Calculated properties

We ran PBEsol+D3(BJ) on GePBr (P6_3mc, #186) (pressure: 2 GPa) and found that its V/N is 20.4 Å3/atom.
When Sc2FeSn4Ge2 (I4/mmm) is calculated with r²SCAN, the V/N is 21.2 Å3/atom.